OH/H₂O-terminated GaN(0001) (3:1, one adsorbate on each top Ga atom), Si atom (in SiH3; bonded to 3 H, and to O of the surface) of the adsorbed product of the step O-H* + SiH3(NiPr2) → O-SiH3* + HNiPr2, coverage 0.95 × 10¹⁴ cm⁻²
functional: r²SCAN ΔSCF on r²SCAN+rVV10 geometries
remark: not checked against measurements; the slab has an unscreened polarization field; the surface is metastable, as it has a lower form; the product may have lower forms
Si 2p3/2 XPS chemical shift vs. the Si atom bonded to 3 H and N in the free SiH₃(NiPr₂) molecule: -0.59 eV
initial-state component of the Si 2p3/2 core-level binding energy shift, referenced to Si bonded to 3 H and N in isolated gas-phase SiH₃(NiPr₂): 0.36 eV
final-state part of the Si 2p3/2 binding-energy shift vs. Si bonded to 3 H and N in gas-phase SiH₃(NiPr₂): -0.95 eV

Si(100)-(2×1) with two F atoms per dimer, one at each end, Si atom (in H2ISi; bonded to 2 H and I, and to F of the surface) of reacted SiH2I2 (split into FH2ISi (with F from the slab, with no bond to the surface) and I (on Si)), coverage 0.85 × 10¹⁴ cm⁻²
functional: PBEsol ΔSCF on r²SCAN+rVV10 geometries
remark: not checked against measurements; other products may be lower
Si 2p3/2 binding energy minus that of Si coordinated by 2 H and 2 I in gas-phase SiH₂I₂: -0.18 eV

OH/H-terminated Si₀.₅Ge₀.₅(100) (OH on Si and H on Ge of each dimer, alternating sides along the row), Si atom (in Cl3Si; bonded to 3 Cl, and to O of the surface) of reacted SiHCl3 (split into Cl3HOSi (with OH from the slab, with no bond to the surface) and H (on Si)), coverage 0.82 × 10¹⁴ cm⁻²
functional: PBEsol ΔSCF on r²SCAN+rVV10 geometries
remark: not checked against measurements; one random arrangement of the alloy; other products may be lower
Si 2p3/2 core-level shift relative to Si bonded to H and 3 Cl in gas-phase SiHCl₃: -1.44 eV

beta-Ga₂O₃ (010) (clean surface), Si atom (in H8NSi3; bonded to 3 H and N; Si-N 1.84 Å) of reacted trisilylamine (split into H8NSi3 (on Ga and O) and H (on Ga)), coverage 0.73 × 10¹⁴ cm⁻²
functional: HSE06 ΔSCF on r²SCAN+rVV10 geometries
remark: not checked against measurements; the surface is metastable, as it has a lower form; other products may be lower
Si 2p3/2 XPS chemical shift vs. the Si atom bonded to 3 H and N in the free SiH₃(NSi₂H₆) molecule: 0.49 eV

clean InAs(110) surface, Si atom (in SiH3; bonded to 3 H, and to As of the surface) of the adsorbed product of the step SiH3(NiPr2) → SiH3* + NiPr2*, coverage 0.64 × 10¹⁴ cm⁻²
functional: HSE06 ΔSCF on r²SCAN+rVV10 geometries
remark: not checked against measurements; the product may have lower forms
Si 2p3/2 XPS chemical shift vs. the Si atom bonded to 3 H and N in the free SiH₃(NiPr₂) molecule: -1.19 eV

am-Al₂O₃ with a surface OH concentration of 7.2 per nm², Si atom (bonded to 3 O and C) of intact adsorbed (3-aminopropyl)triethoxysilane, coverage 0.45 × 10¹⁴ cm⁻²
functional: PBEsol ΔSCF on r²SCAN+rVV10 geometries
remark: not checked against measurements; one small patch, and a learned potential made the glass; the surface is metastable, as it has a lower form
core-level Si 2p3/2 binding-energy shift (relative to Si bonded to 3 O and C in gaseous APTES): 0.26 eV

AlN(10-10) with coadsorbed NH₂ and H, one on each first-layer Al and N atom, respectively, Si atom (in Cl3Si; bonded to 3 Cl, and to 2 N of the surface) of the adsorbed product of the step N-H* + SiCl4 → N-SiCl3* + HCl, coverage 1.08 × 10¹⁴ cm⁻²
functional: r²SCAN ΔSCF on r²SCAN+rVV10 geometries
remark: not checked against measurements; the product may have lower forms
Si 2p3/2 BE shift from Si with 4 bonded Cl neighbors in SiCl₄ vapor: -3.82 eV
initial-state part of BE(Si 2p3/2) − BE(2p3/2 of Si bonded to 4 Cl in SiCl₄ gas): -2.57 eV
core-hole screening part of the Si 2p3/2 CLS relative to Si coordinated to 4 Cl in an isolated SiCl₄ molecule: -1.25 eV

bare anatase TiO2(101), Si atom (in ClH2Si; bonded to 2 H and Cl, and to O of the surface) of reacted SiH2Cl2 (split into ClH2Si (on O and Ti) and Cl (on Ti)), coverage 0.86 per nm²
functional: r²SCAN ΔSCF on r²SCAN+rVV10 geometries
remark: not checked against measurements; other products may be lower
Si 2p3/2 binding energy minus that of Si coordinated by 2 H and 2 Cl in gas-phase SiH₂Cl₂: -1.60 eV
ΔE_initial(Si 2p3/2) relative to Si bonded to 2 H and 2 Cl in SiH₂Cl₂(g): -0.25 eV
relaxation part of the Si 2p3/2 XPS chemical shift relative to silicon bonded to 2 hydrogen and 2 chlorine atoms in gas-phase SiH₂Cl₂: -1.35 eV

Ru(0001), with a quarter layer of O in hcp hollows (2×2), Si atom (bonded to 3 H and N, and to Ru of the surface) of intact adsorbed SiH3(NEt2), coverage 0.99 per nm²
functional: PBEsol ΔSCF on r²SCAN+rVV10 geometries
remark: not checked against measurements; at best metastable, as a reacted form is lower
core-level Si 2p3/2 binding-energy shift (relative to Si bonded to 3 H and N in gaseous SiH3(NEt2), after adding the adsorbate-free surface's work function): -0.77 eV

am-HfO₂ with a surface OH concentration of 6.7 per nm², Si atom (bonded to 3 H and Cl, and to O of the surface) of intact adsorbed SiH3Cl, coverage 0.84 × 10¹⁴ cm⁻²
functional: HSE06 ΔSCF on r²SCAN+rVV10 geometries
remark: not checked against measurements; one small patch, and a learned potential made the glass; at best metastable, as a reacted form is lower
Si 2p3/2 XPS chemical shift vs. the Si atom bonded to 3 H and Cl in the free SiH₃Cl molecule: -2.28 eV

fully NH-covered TiN(111), with NH on the N sites that continue the bulk lattice, Si atom (in SiH3; bonded to 3 H, and to N of the surface) of the adsorbed product of the step N-H* + SiH3(NiPr2) → N-SiH3* + HNiPr2, coverage 1.08 × 10¹⁴ cm⁻²
functional: PBEsol ΔSCF on r²SCAN+rVV10 geometries
remark: not checked against measurements; an idealized termination; the product may have lower forms; the hole is probably overscreened in this small cell
vacuum-referenced Si 2p3/2 BE shift (adsorbate-free substrate's work function added) from the gas-phase SiH₃(NiPr₂) value for Si with bonds to 3 H and N: -2.90 eV

clean m-ZrO₂(-111), Si atom (bonded to H and 3 N, and to O of the surface) of intact adsorbed SiH(NMe2)3, coverage 0.75 × 10¹⁴ cm⁻²
functional: PBEsol ΔSCF on r²SCAN+rVV10 geometries
remark: not checked against measurements
core-level Si 2p3/2 binding-energy shift relative to Si bonded to H and 3 N in gaseous SiH(NMe2)3: -0.25 eV